Computed values

Task: estimate the DD-RSH-CAM result for Ge incorporated on the S sublattice (Ge_S) in zinc blende ZnS (F-43m) (remark: this charge state isn't settled).
Answer: d_min(Ge–Zn), q = -1 2.33 Å, distance of the Ge atom from the lattice site, charge -1 0.12 Å, d_min(Ge–Zn), q = -2 2.29 Å and distance of the Ge atom from the lattice site, charge -2 0.05 Å

Task: estimate the r2SCAN meta-GGA result for an O atom (bonded to 2 In and 2 Zn at 1.98 to 2.24 Å) in amorphous In-Zn-O with In:Zn = 1:2 (quenched sample no. 6, free of defects) (remark: such values missed their lab check; a learned potential made the glass).
Answer: ¹⁷O quadrupole coupling C_Q (eQV_zz/h) 2.42 MHz and quadrupole asymmetry parameter η 0.52